First-principles data

Crystal & Space group & Case & expt. & Method & Remark & Energy of formation [eV/atom] \\
\hline
ordered Sn₀.₂₅Ge₀.₇₅Se₀.₅Te₀.₅ & Pm & - & - & rVV10 & - & -0.21 \\
WTeMoO9 & P-3m1 & P-3m1 order with 0% unlike pairs & - & r2SCAN meta-GGA & doubtful: it includes the strain energy of another functional's geometry & -1.75 \\
Cd6S5Te & P3m1 & - & - & DFT (PBE) & - & -0.60 \\
TiWO₅ & Amm2 & - & - & RPBE & doubtful: it includes the strain energy of another functional's geometry & -2.34 \\
high quartz (silicon dioxide) & - & - & SiO2 (α): formation enthalpy -910.7 kJ/mol (single crystal, 298.15 K, calorimetry) & DFT (PBE) & - & -2.79 \\
YNi₂Si₂ & I4/mmm & - & - & r2SCAN meta-GGA & doubtful: it includes the strain energy of another functional's geometry & -0.88 \\
ordered Mg₀.₅Zn₀.₅I₂ & P2/m & - & - & PBEsol+D3 & - & -1.21 \\
ordered Sc₀.₇₅In₀.₂₅N & C2/m & C2/m-ordered, unlike-pair fraction 46% & - & DFT (PBEsol) & - & -1.73 \\
NdCo₄Al₈ & I4/mmm & - & - & DFT (PBE) & - & -0.48 \\
Ag₃In₄ & Amm2 & - & - & DFT (PBEsol) & - & -0.01 \\
Mo2CSi & R-3m & - & - & DFT-LDA & doubtful: it includes the strain energy of another functional's geometry & -0.14 \\
In2SeS & - & sheet & - & DFT (PBE) & - & -0.53 \\
ordered AlAs₀.₇₅Sb₀.₂₅ & Cm & - & - & DFT (PBEsol) & - & -0.33 \\
ordered Hf₀.₅Zr₀.₅SiO₄ & C222 & - & - & SCAN & doubtful: it includes the strain energy of another functional's geometry & -3.20 \\
ordered In₀.₂₅Ga₀.₇₅As₀.₅Sb₀.₅ & Amm2 & - & - & DFT (PBE) & - & -0.19 \\
Lu4RuAuAg2 & R-3m & - & - & vdW-DF-cx & - & -0.52 \\
TaMo₃ & Immm & - & - & DFT (PBEsol) & - & -0.12 \\
ordered Zr₁.₅Ti₀.₅N & Pm & - & - & r2SCAN meta-GGA & doubtful: it includes the strain energy of another functional's geometry & -1.39 \\
Lu₂SbBi & R-3m & - & - & revPBE+D3(BJ) & doubtful: it includes the strain energy of another functional's geometry & -0.90 \\
MgInB2C2 & Pmm2 & - & - & DFT (PBE) & doubtful: it includes the strain energy of another functional's geometry & 0.30 \\
lithium auride & R-3m & - & - & PET-MAD-S 1.6 (machine-learned potential) & - & -0.42 \\
Ca₂AsF & R-3m & - & - & DFT (PBE) & - & -1.97 \\
VSnS₄ & P3m1 & - & - & WC & doubtful: it includes the strain energy of another functional's geometry & -0.61 \\
Ti₃Nb₂Al₁₁ & P4mm & - & - & DFT (PBE) & - & -0.40 \\
Li₅Bi & R32 & - & - & PET-MAD-S 1.6 (machine-learned potential) & - & -0.33 \\
IrAu & Pm-3m & - & - & MACE-MPA-0 (machine-learned potential) & - & 0.64 \\
TaWCu6 & P-6m2 & - & - & DFT (PBEsol) & - & 0.29 \\
zinc(II) oxide & F-43m & - & ZnO (P63mc): formation enthalpy -83.17 kcal/mol (powder, 298 K, inactive, BET 0.5 m2/g) & DFT (PBE) & - & -1.43 \\
PrZnPO & R-3m & - & - & DFT (PBEsol) & - & -1.87 \\
TiSn2S3Se3 & - & sheet & - & DFT (PBEsol) & - & -0.55 \\
germanium monoselenide & Ibam & - & GeSe (Pnma): formation enthalpy -50.3 kJ/mol, or -0.26066 eV/atom (298.15 K) & PET-OMAD-S (machine-learned potential) & doubtful: it includes the strain energy of another functional's geometry & -0.14 \\
zinc tin trioxide & R32 & relaxed from R3 & - & DFT (PBEsol) & - & -1.61 \\